antimony atom replacing tin in a free-standing SnO monolayer
functional: rev-vdW-DF2
remark: not checked against measurements
E<sub>f</sub> (q = 0) vs. solid Sb and α-Sn: 1.80 eV

isolated Ti⁰–Kr⁰ atom pair, lowest electronic state found, relative to the separate atoms
functional: scalar-relativistic Hartree-Fock
remark: not checked against measurements
pair potential V(r) at r = 2 Å: 4.691 eV
pair potential V(r) at r = 2.2 Å: 2.654 eV
pair potential V(r) at r = 2.4 Å: 1.624 eV
pair potential V(r) at r = 2.6 Å: 1.075 eV
pair potential V(r) at r = 2.8 Å: 0.754 eV
pair potential V(r) at r = 3 Å: 0.542 eV

amorphous SiO2, reaction Si-O + H2S → Si-SH + H-O of one molecule with one Si-O bond, at one 1.64 Å bond picked for a low transition state, with the attacked Si bonded to 4 O, and the leaving O to 2 Si at an angle of 128° to the bond
functional: rev-vdW-DF2 on r2SCAN+rVV10 geometries
remark: barely checked against measurements; a learned potential made the glass; probably about 0.2 eV too low, to judge by coupled cluster on molecules
ΔE‡ (relative to the separated gas molecule and glass): 0.95 eV
E<sub>a</sub> (from the molecule's lowest state next to the bond): 1.26 eV

the reaction Mo(C6H6)2(g) + 4 SiH3Cl(g) → MoSi2(s) + 2 C6H6(g) + 2 SiCl2(g) + 6 H2(g)
functional: ωB97M(2) with measured sublimation enthalpies and rev-vdW-DF2's formation energy of the solid
remark: the same calculation in ωB97M-V missed its lab check
ΔH<sub>rxn</sub>(298 K): -0.16 eV

Si<sub>32</sub>P<sub>4</sub>O<sub>74</sub> model of phosphosilicate glass with one phosphorus atom per eight silicon atoms, reaction P=O + NH3 → P(NH2)-OH of one molecule with one P=O bond, at one 1.46 Å bond picked as typical, with the attacked P bonded to O at 1.46, O at 1.55, O at 1.57 and O at 1.57 Å, and the double bond's O to 1 P
functional: r2SCAN+rVV10
remark: barely checked against measurements; the glass is a bond-switching model; probably about 0.2 eV too low, to judge by coupled cluster on molecules
ΔE‡ (relative to the separated gas molecule and glass): 1.43 eV

cobalt (space group Fm-3m), interstitial oxygen (O<sub>i</sub>), ferromagnetic, under 1 bar each of H2O and H2, if no compound forms
functional: PBEsol on rescaled RPBE geometries
remark: the same calculation in RPBE missed its lab check on heats of solution
log₁₀ solubility of O (O/host atomic ratio) at 100 °C: -29.5
log₁₀ solubility of O (O/host atomic ratio) at 400 °C: -17.2
log₁₀ solubility of O (O/host atomic ratio) at 800 °C: -11.4

SiF<sub>4</sub>/θ-TaN(0001), bare Ta termination, coverage 1.12 per nm², reacted: split into SiF3 (on Ta) and F (on Ta), 1 Si-F bond opened
functional: vdW-DF2
remark: the same calculation in r2SCAN+rVV10 missed its lab check; the surface is metastable, as it has a lower form; other products may be lower
energy of reactive adsorption from the gas phase, negative for exothermic adsorption: -1.79 eV

decomposition of surface-bound Al(CH<sub>3</sub>)F to surface-bound Al(CH<sub>3</sub>) and fluorine adatom on Rh(111)
functional: harmonic transition-state theory on RPBE//rev-vdW-DF2
log10 of the rate constant of the forward reaction in s⁻¹ at 200 °C: -0.2
log10 of the rate constant of the forward reaction in s⁻¹ at 300 °C: 2.3
log10 of the rate constant of the forward reaction in s⁻¹ at 400 °C: 4.0
log10 k<sub>b</sub> (s⁻¹ per site, unit coverages) at 300 °C: 12.7

hydrogenated amorphous silicon carbide (a-SiC:H, 42 at.% H, Si<sub>40</sub>C<sub>44</sub>H<sub>60</sub> cell), reaction Si-C + HF → Si-F + H-C of one molecule with one Si-C bond, at one 1.95 Å bond picked as typical, with the attacked Si bonded to 1 H and 3 C, and the leaving C to 4 Si at angles of 108°, 109° and 110° to the bond, in the product
functional: r2SCAN+rVV10
remark: the glass is a bond-switching model
partial charge of the attacked silicon from Bader analysis: 2.87 e
Bader charge of the leaving carbon: -2.02 e
net Bader charge on the reacting molecule's F: -0.88 e
transferred-H Bader charge: 0.03 e

gas-phase electron-impact dissociative ionization OsH + e⁻ → Os⁺ + H + 2e⁻
functional: r2SCAN-D4//ωB97X-D3(BJ)
remark: not checked against measurements
0 K thermochemical threshold energy: 11.00 eV

OH-terminated amorphous Al<sub>2</sub>O<sub>3</sub> (7.2 OH nm⁻²), inhibitor layer of trimethylamine (bound by NMe3 → NMe3*), 1.11 nm² cell
functional: rev-vdW-DF2//r2SCAN+rVV10
remark: r2SCAN+rVV10 missed its lab check on layers' densities and losses; another form might fill its gaps; one patch of a glass that a learned potential made; the slab has a lower form; this layer may not form
θ<sub>sat</sub>, until sites run out or further molecules gain over 0.5 eV less than the first: 0.9 molecules per nm²

rutile TiO$_2$, K dopant on a Ti site
functional: HSE06 hybrid DFT
nearest-neighbour K–O distance, charge state +1: 2.31 Å
displacement of K from the lattice site in charge state +1: 1.20 Å
nearest-neighbour K–O distance, charge state -1: 2.31 Å
displacement of K from the lattice site in charge state -1: 0.63 Å
nearest-neighbour K–O distance, charge state -3: 2.26 Å
displacement of K from the lattice site in charge state -3: 0.14 Å

gas-phase reaction Hf(N(CH3)2)3Cp + HOSiH2OSiH2OH → Hf(OSiH2OSiH2OH)(N(CH3)2)2Cp + HN(CH3)2, second reactant: a molecular model of a pair of neighbouring silanols; surface modeled: silica
functional: transition-state theory with Eckart tunneling on PBE0-D3(BJ)//ωB97X-D3(BJ)
remark: not checked against measurements; a proton relay through the neighboring OH wasn't searched, and can be far lower; overstated, as the saddle lies below the reactants
log10(k<sub>∞</sub>/cm³ molecule⁻¹ s⁻¹) at 100 °C: -11.5
log10(k<sub>∞</sub>/cm³ molecule⁻¹ s⁻¹) at 200 °C: -13.0
log10(k<sub>∞</sub>/cm³ molecule⁻¹ s⁻¹) at 300 °C: -13.9
log10(k<sub>∞</sub>/cm³ molecule⁻¹ s⁻¹) at 400 °C: -14.5

TaCl<sub>2</sub>I → TaClI + Cl (gas phase)
functional: r2SCAN-D4//ωB97X-D3(BJ)
remark: not checked against measurements; a ground state's spin is unsure
bond cleavage energy at 0 K: 4.88 eV

wurtzite-structure AlN containing 16.7 at.% lithium and 16.7 at.% tantalum relative to total cations, stress-free, one quasi-random Al32Li8Ta8N48 cell, single domain
functional: DFT (PBEsol)
remark: the same calculation in r2SCAN+rVV10 missed its lab check; uncertain, as one strain is very soft; functionals disagree widely
piezoelectric coefficient d<sub>33</sub>: 94.0 pm/V

decomposition of adsorbed CH<sub>2</sub>C to adsorbed CH<sub>2</sub> and adsorbed atomic carbon on Si-terminated NiSi<sub>2</sub>(111)
functional: rev-vdW-DF2
remark: the surface itself rearranges; a much lower path may exist
C–C distance at the transition state (breaking bond): 2.22 Å
imaginary frequency of the transition state (magnitude, rigid slab): 337 1/cm
net adsorbate charge at the transition state from Bader analysis: -2.19 e
change in forward activation energy on including zero-point energy: -0.08 eV

niobium monocarbide (space group Fm-3m), decohesion between adjacent (111) planes, cut between atomic planes 1.29 Å apart, with C outermost on one side and Nb on the other
functional: r2SCAN meta-GGA
rigid-body separation energy E<sub>sep</sub> at a crack opening of 0.15 Å: 0.228 J/m²
rigid-body separation energy E<sub>sep</sub> at a crack opening of 0.3 Å: 0.818 J/m²
rigid-body separation energy E<sub>sep</sub> at a crack opening of 0.45 Å: 1.638 J/m²
rigid-body separation energy E<sub>sep</sub> at a crack opening of 0.6 Å: 2.578 J/m²
rigid-body separation energy E<sub>sep</sub> at a crack opening of 0.68 Å: 3.098 J/m²
rigid-body separation energy E<sub>sep</sub> at a crack opening of 0.8 Å: 3.878 J/m²

diamond cubic Si (space group Fd-3m), Ge on Si's site next to interstitial N, charge 0, Cs symmetry, local vibrational mode: the 2nd highest of 3 found about its light atoms
functional: r2SCAN meta-GGA
remark: further local modes may be missing
proportion of the vibrational mode's kinetic energy localised on the nitrogen of the defect: 0.73
mode KE fraction on one Si (1.73 Å from defect N): 0.15
mode KE fraction on one Si (1.77 Å from defect N): 0.08
mode KE fraction on one Si (1.76 Å from defect N): 0.04
angle between ⟨111⟩ and the displacement of the defect N atom: 14 deg

gallium nitride, vacancy–vacancy defect pair (VGa–VN), charge +3, spin 3/2, about Cs symmetry, nucleus: Ga with 4 N at 1.93 to 1.94 Å, 1.94 Å from the atom with the most spin, mean of 2 alike, the higher in isotropic coupling's size of 2 such
functional: DD-PBE0 on HSE06 geometries
remark: a state with opposed spins is lower; the ground state is unsure; the isotropic part lacks core polarization
Fermi contact term for ⁶⁹Ga: -34.2 MHz
b(⁶⁹Ga) (axial hf term, A∥ = a + 2b): -0.42 MHz

gas-phase dissociative ionization e⁻ + YMe2(OH) → YMe(OH)⁺ + CH3 + 2 e⁻
functional: r2SCAN-D4//ωB97X-D3(BJ)
remark: not checked against measurements
0 K thermochemical threshold energy: 8.16 eV

adsorbate-free W(110) surface, ordered monolayer of the carboxylic acid C13H26O2 (R-COOH → RCOO* + ½ H2, R = dodecyl), 4.72 molecules per nm², 1 per cell
functional: optB88-vdW on rev-vdW-DF2 geometries
remark: this kind of calculation missed its lab check; such changes were mostly too negative; noisy by about 0.05 eV
work function change upon coating: -2.16 eV

polar orthorhombic (Pca21) HfO2 with Y on 6.25% of the cation sites and Ta on 6.25% of the cation sites, (001) film at +2% biaxial strain, one quasi-random Hf28Y2Ta2O64 cell, single domain, axis 1 the long one and 3 along the polarization as counted from fluorite
functional: DFT-LDA
remark: not checked against measurements
piezoelectric tensor element e33: -2.08 C m⁻²
piezoelectric tensor element e31: -2.34 C m⁻²
piezoelectric tensor element e32: -1.63 C m⁻²
piezoelectric tensor element e15: -0.44 C m⁻²
piezoelectric tensor element e24: 0.56 C m⁻²

V_O in amorphous In-Ga-Zn-O (In:Ga:Zn = 5:1:6 at. ratio), mean over samples
functional: HSE06 (relaxed in HSE06) + transition-state theory with r2SCAN prefactors
remark: a learned potential made the glass; not checked against measurements
activation energy for defect diffusion (charge +2, 100–400 °C): 1.24 eV

the gas-phase dissociation dmae → (CH3)2NCH2CHO + H, parent molecule: 2-dimethylaminoethoxyl radical
functional: PBE0-D3(BJ)//ωB97X-D3(BJ)
remark: not checked against measurements
bond cleavage energy at 0 K: 0.95 eV